First-principles data

surface-hydroxylated m-HfO$_{2}$(-111) (2.3 OH_t and 2.3 OH_br per nm²), Hf atom (in C2H6HfN; bonded to N, and to 4 O of the surface) of the adsorbed product of the step O-H* + (O)2Hf(NMe2)2* → (O)3Hf(NMe2)* + HNMe2 (earlier: Hf(NMe2)4 binds at O-H and loses NMe2 as HNMe2, then the grafted group loses NMe2 as HNMe2 to another O-H), adsorbed at an areal density of 0.76/nm² by r2SCAN ΔSCF on r2SCAN+rVV10 geometries (remark: its lab check passed, but had no case like this; the product may have lower forms; less sure for a transition metal in a compound) → Hf 4f7/2 binding energy shift relative to the substrate peak -1.10 eV, initial-state contribution to the Hf 4f7/2 core-level shift relative to the substrate peak -1.32 eV, relaxation contribution to the Hf 4f7/2 chemical shift with respect to the substrate peak 0.22 eV